Simulation summary

Y5Rh4Ge10 (No. 127); r²SCAN; shear modulus: 56 GPa; Young's modulus: 144 GPa
BaSiC3 (P63/mmc); r²SCAN; shear modulus: 62 GPa; Young's modulus: 156 GPa
CsBa8O8 (No. 65); r²SCAN+rVV10; shear modulus: 16 GPa; Young's modulus: 39 GPa
TcTe7S4O27F (P1); r²SCAN+rVV10; shear modulus: 19 GPa; Young's modulus: 48 GPa
TaCu6Ga4Al2 (No. 71); r²SCAN; shear modulus: 74 GPa; Young's modulus: 190 GPa
Cu7Zr16N16Se12 (No. 160); r²SCAN; shear modulus: 64 GPa; Young's modulus: 166 GPa
Ca4Ni3V(P2O7)4 (No. 1); r²SCAN+U; shear modulus: 38 GPa; Young's modulus: 98 GPa
VGe2 (P6222); r²SCAN+rVV10; shear modulus: 118 GPa; Young's modulus: 280 GPa
tetragonal BaO2; r²SCAN; shear modulus: 40 GPa; Young's modulus: 102 GPa
SiO2 (C2/m); r²SCAN; shear modulus: 19 GPa; Young's modulus: 50 GPa [measured: SiO2 (amorphous): Young's modulus 73 GPa (bulk); SiO2 (amorphous, fused quartz): shear modulus 31.2 GPa (298 K)]
Hf3Zr2Ti2N8 (No. 12); r²SCAN; shear modulus: 177 GPa; Young's modulus: 429 GPa
LiAl2SbTe2 (No. 119); r²SCAN+D4; shear modulus: 19 GPa; Young's modulus: 48 GPa
Ta3Pd5Te2 (No. 38); r²SCAN; shear modulus: 30 GPa; Young's modulus: 75 GPa
Ni7PtGa16S32 (Cm); r²SCAN+rVV10; shear modulus: 26 GPa; Young's modulus: 65 GPa
Ti2TaC3 (No. 12); r²SCAN; shear modulus: 219 GPa; Young's modulus: 525 GPa
Mg3ZnIn8S16 (Pm); r²SCAN+rVV10; shear modulus: 29 GPa; Young's modulus: 78 GPa